Computed values

When AlIn3As2Sb2 [P3m1, no. 156] is calculated with MACE-MPA-0+D3(BJ) (machine-learned potential), the frequency of the lowest Γ-point optical mode (negative values denote imaginary frequencies) is 26.01 cm^-1. We ran r2SCAN+D3(BJ) on MgHfO3 [R-3] and found that its frequency of the lowest Γ-point optical mode (negative values denote imaginary frequencies) is 132.8 cm^-1, its mean clamped-ion dielectric constant is 3.715, its zero-frequency electronic refractive index (directional average) is 1.927 and its birefringence (ne − no) is -0.137. When the Nb-Cu-Ag compound Nb6Cu3Ag [Amm2, no. 38] (-2.25% biaxial strain in the (010) plane) is calculated with PET-OMat-S (machine-learned potential), the frequency of the lowest Γ-point optical mode (negative values denote imaginary frequencies) is 32.14 cm^-1. We ran DFT (r2SCAN) on the Au-Mg-Bi compound AuMgBi [F-43m, no. 216] (at 3 GPa) and found that its frequency of the lowest Γ-point optical mode (negative values denote imaginary frequencies) is 114.3 cm^-1. When the Ti-Ag compound Ti2Ag [I4/mmm, no. 139] (-2% uniaxial strain along [100]) is calculated with DFT (LDA), the frequency of the lowest Γ-point optical mode (negative values denote imaginary frequencies) is 128.1 cm^-1. When Cs2NaMoF6 (cesium sodium molybdenum fluoride) [Fm-3m, no. 225] is calculated with CHGNet 0.3.0 (machine-learned potential), the frequency of the lowest Γ-point optical mode (negative values denote imaginary frequencies) is 59.42 cm^-1. We ran DFT (PBEsol) on Li2MgHgF6 (lithium magnesium mercury fluoride) [R3, no. 146] (+3% uniaxial strain along [0001], other dimensions held) and found that its frequency of the lowest Γ-point optical mode (negative values denote imaginary frequencies) is 96.00 cm^-1, its mean clamped-ion dielectric constant is 2.523, its zero-frequency electronic refractive index (directional average) is 1.588 and its birefringence (ne − no) is -0.007. We ran DFT (r2SCAN) on Zn2GaPN4 [I-4] (+3% biaxial strain in the (001) plane) and found that its frequency of the lowest Γ-point optical mode (negative values denote imaginary frequencies) is 170.6 cm^-1.